Computed values

We ran r2SCAN with semicore states on an O atom (bonded to 2 In and 2 Zn at 1.91 to 2.23 Å) (the higher in coupling of 2 such) in amorphous In-Ga-Zn oxide (In:Ga:Zn = 5:1:3) (defect-free, quenched sample 5) (remark: such values missed their lab check; a learned potential made the glass) and found that its ¹⁷O quadrupole coupling constant (C_Q) is 1.02 MHz.
We ran LAK on r2SCAN geometries on an O atom (bonded to 3 In; to 3 In and 1 Ga without the defect; 2.27 Å from the defect) at an O vacancy (charge +2; the missing O was bonded to 4 In; nearest metals In at 2.1 Å, In at 2.2 Å, In at 2.4 Å, In at 2.7 Å and In at 3.2 Å) in amorphous indium-gallium oxide (2:1 In:Ga) (remark: such values missed their lab check; a learned potential made the glass) and found that its ¹⁷O quadrupole coupling constant (C_Q) is 3.05 MHz.
When an O atom (bonded to 3 In and 1 Ga; 2.56 Å from the defect) at an O vacancy (charge +2; the missing O was bonded to 1 In and 2 Ga; nearest metals Ga at 1.8 Å, In at 2.1 Å, Ga at 2.6 Å, Ga at 3.2 Å and In at 3.3 Å) in amorphous indium-gallium oxide (1:2 In:Ga) is calculated with LAK on r2SCAN geometries (remark: such values missed their lab check; a learned potential made the glass; includes a lasting rearrangement of the glass), the ¹⁷O quadrupole coupling constant (C_Q) is -3.65 MHz.
We ran LAK on r2SCAN geometries on an O atom (bonded to 2 Ga and 2 Zn; to 2 Ga and 1 Zn without the defect; 2.77 Å from the defect) at an O vacancy holding one H (charge -1; as H on metal; the missing O was bonded to 2 Ga and 1 Zn; nearest metals Ga at 1.7 Å, Zn at 2.0 Å, Ga at 2.5 Å, Zn at 3.0 Å and Ga at 3.1 Å) in amorphous Ga-Zn oxide (Ga:Zn = 2:1) (remark: such values missed their lab check; a learned potential made the glass; metals trap two of the electrons) and found that its ¹⁷O quadrupole coupling constant (C_Q) is 3.43 MHz.
When an O atom (bonded to 2 Ga and 1 Zn; 2.84 Å from the defect) at an O vacancy (charge +2; the missing O was bonded to 2 Ga and 1 Zn; nearest metals Zn at 2.2 Å, Ga at 2.4 Å, Ga at 2.9 Å, Zn at 3.3 Å and Ga at 3.3 Å) in amorphous gallium-zinc oxide (5:1 Ga:Zn) is calculated with HSE06 on r2SCAN geometries (remark: such values missed their lab check; a learned potential made the glass; includes a lasting rearrangement of the glass), the ¹⁷O quadrupole coupling constant (C_Q) is 6.60 MHz.
We ran LAK on r2SCAN geometries on an O atom (bonded to 1 In and 3 Zn at 1.93 to 2.15 Å) in amorphous In-Zn oxide (In:Zn = 1:2) (defect-free, quenched sample 7) (remark: such values missed their lab check; a learned potential made the glass) and found that its ¹⁷O quadrupole coupling constant (C_Q) is 2.22 MHz.
When an O atom (bonded to 1 Ga and 3 Zn at 1.87 to 2.06 Å) (the lower in coupling of 2 such) in amorphous gallium-zinc oxide (1:2 Ga:Zn) (quenched sample no. 6, free of defects) is calculated with LAK on r2SCAN geometries (remark: such values missed their lab check; a learned potential made the glass), the ¹⁷O quadrupole coupling constant (C_Q) is -3.53 MHz.
When an O atom (neighbours Zn at 2.02 Å (which has 5 O), In at 2.11 Å (5 O), In at 2.19 Å (5 O), In at 2.21 Å (5 O); 2.55 Å from the defect) at an O vacancy holding two H (charge 0; as two H on metals; the missing O was bonded to 4 In; nearest metals In at 2.1 Å, In at 2.2 Å, In at 2.5 Å, In at 2.5 Å and Ga at 3.6 Å) in a-InGaZnO (In:Ga:Zn = 3:1:2) is calculated with r2SCAN (remark: such values missed their lab check; a learned potential made the glass), the ¹⁷O quadrupole coupling constant (C_Q) is 2.94 MHz and the asymmetry parameter of the nuclear quadrupole interaction is 0.77.
We ran HSE06 on r2SCAN geometries on an O atom (bonded to 1 In, 2 Ga and 1 Zn; 2.49 Å from the defect) at an O vacancy holding one H (charge -1; as H on metal; the missing O was bonded to 1 In, 1 Ga and 2 Zn; nearest metals Zn at 1.3 Å, Ga at 1.9 Å, Zn at 1.9 Å, In at 2.6 Å and Ga at 3.2 Å) in InGaZnO4 quenched into the amorphous state at 3 K ps⁻¹ (remark: such values missed their lab check; a learned potential made the glass; it may ionize in a larger cell; metals trap two of the electrons, and in HSE06 such forms are almost never as stable as charge +1) and found that its ¹⁷O quadrupole coupling constant (C_Q) is 4.13 MHz.
We ran LAK on r2SCAN geometries on an O atom (bonded to 2 In and 1 Zn; 3.12 Å from the defect) at an O vacancy with one H 3.5 Å away (charge -1; as H on metal; the missing O was bonded to 1 In, 1 Ga and 1 Zn; the metals nearest to the vacant site are Zn at 1.7 Å, In at 1.9 Å, In at 2.4 Å, Zn at 3.3 Å and In at 3.4 Å) in a-InGaZnO (In:Ga:Zn = 2:1:2) (remark: such values missed their lab check; a learned potential made the glass; it may ionize in a larger cell; metals trap two of the electrons, and in HSE06 such forms are almost never as stable as charge +1) and found that its ¹⁷O quadrupole coupling constant (C_Q) is 2.82 MHz.
When an O atom (bonded to 2 Ga and 1 Zn; 2.92 Å from the defect) at an O vacancy (charge 0; the missing O was bonded to 1 Ga and 3 Zn; nearest metals Zn at 1.5 Å, Ga at 2.2 Å, Zn at 2.4 Å, Zn at 2.6 Å and Ga at 3.1 Å) in a-InGaZnO (In:Ga:Zn = 1:3:6) is calculated with r2SCAN (remark: such values missed their lab check; a learned potential made the glass; it may ionize in a larger cell), the ¹⁷O quadrupole coupling constant (C_Q) is 4.01 MHz and the asymmetry parameter of the nuclear quadrupole interaction is 0.69.
When an O atom (bonded to 2 In and 1 Zn; 3.88 Å from the defect) at interstitial H (charge -1; as a hydroxyl; nearest metals In at 2.4 Å, In at 2.6 Å, Zn at 2.7 Å, Zn at 2.7 Å and In at 2.8 Å) in amorphous indium-zinc oxide (2:1 In:Zn) is calculated with LAK on r2SCAN geometries (remark: such values missed their lab check; a learned potential made the glass; it may ionize in a larger cell; metals trap two of the electrons, and in HSE06 such forms are almost never as stable as charge +1; the sign means little, as η is near 1), the ¹⁷O quadrupole coupling constant (C_Q) is 3.81 MHz.